DFT results

With DFT-r2SCAN, we obtain for Al₅Ba₂InSr₃ (P6̄m2) an imaginary dielectric function ε_2 (interband only) at 3 eV of 13 and an imaginary dielectric function ε_2 (interband only) at 5 eV of 4.3.